Simulation summary

triclinic In$_4$Ta$_2$O$_{11}$ (space group #2) by hybrid DFT (HSE06) -> calculated band gap 3.22 eV
tetragonal MoRu$_8$ (space group #139) by LAK -> calculated band gap 0.00 eV
tetragonal BaAg$_2$GeSe$_4$ (space group #121), constrained to the BaAg$_2$SiSe$_4$ lattice by DFT (PBEsol) -> calculated band gap 0.00 eV; vs expt.: unstrained BaAg2GeSe4 (orthorhombic, I222): band gap = 1.57 eV
CsZn4Sb2As (space group P4/mmm) by hybrid DFT (HSE06) -> calculated band gap 0.00 eV